{"compound": "AlAu", "space_group": "P-3m1", "system": "periodic 4/4 multilayer", "method": "r²SCAN", "ρ_calc [g/cm³]": 11.07, "average nearest-neighbor distance [Å]": 2.763, "unit cell dimension a [Å]": 2.925, "c-axis length [Å]": 18.13, "average distance between Al and its 12 nearest neighbours [Å]": 2.846, "average distance between Au and its 12 nearest neighbours [Å]": 2.907, "expt.": "AlAu (distorted MnP (B31) type, P21/m): density 11 g/cm³ (X-ray density, Guinier X-ray diffraction)"}
{"compound": "LaRu2Ge2", "space_group": "I4/mmm", "method": "PBEsol", "ρ_calc [g/cm³]": 8.813, "average nearest-neighbor distance [Å]": 2.603, "unit cell dimension a [Å]": 4.270, "c-axis length [Å]": 10.05, "average Ru-site bond length (4 nearest neighbors) [Å]": 2.430, "expt.": "a = 4.288, c = 10.133 Å (CeAl2Ga2 type)"}
{"compound": "arsenious sulfide", "space_group": "Pmn21", "method": "rVV10", "ρ_calc [g/cm³]": 3.080, "average nearest-neighbor distance [Å]": 2.318, "unit cell dimension a [Å]": 11.52, "b-axis length [Å]": 5.339, "c-axis length [Å]": 4.315, "average As-site bond length (3 nearest neighbors) [Å]": 2.327, "expt.": "As2S3 (auripigment (orpiment), P21/c): density 3.49 g/cm³"}
{"compound": "ScAlPAs", "space_group": "Cc", "method": "HSE06", "ρ_calc [g/cm³]": 3.032, "average nearest-neighbor distance [Å]": 2.450, "unit cell dimension a [Å]": 8.355, "b-axis length [Å]": 8.361, "c-axis length [Å]": 6.918, "angle β between the conventional lattice vectors a and c [degrees]": 126.3}
{"compound": "Y4GePTe2", "space_group": "P2/m", "method": "r²SCAN", "ρ_calc [g/cm³]": 5.529, "average nearest-neighbor distance [Å]": 2.925, "unit cell dimension a [Å]": 7.256, "b-axis length [Å]": 4.192, "c-axis length [Å]": 7.458, "angle β between the conventional lattice vectors a and c [degrees]": 109.0}
{"compound": "FeMg2", "space_group": "Cmcm", "method": "r²SCAN", "ρ_calc [g/cm³]": 3.279, "average nearest-neighbor distance [Å]": 2.757, "unit cell dimension a [Å]": 2.872, "b-axis length [Å]": 15.97, "c-axis length [Å]": 4.615, "average Mg-site bond length (12 nearest neighbors) [Å]": 2.983}
{"compound": "Na4SeS3", "space_group": "P3m1", "method": "HSE06", "ρ_calc [g/cm³]": 2.396, "average nearest-neighbor distance [Å]": 2.564, "unit cell dimension a [Å]": 4.532, "c-axis length [Å]": 10.41, "mean nearest-neighbor distance dNN(Se) [Å]": 2.289, "mean nearest-neighbor distance dNN(S) [Å]": 2.192}
{"compound": "NbPt2Ge3", "space_group": "Pm", "method": "r²SCAN", "ρ_calc [g/cm³]": 11.42, "average nearest-neighbor distance [Å]": 2.501, "b-axis length [Å]": 3.660, "angle β between the conventional lattice vectors a and c [degrees]": 113.5, "average Nb-site bond length (7 nearest neighbors) [Å]": 2.723}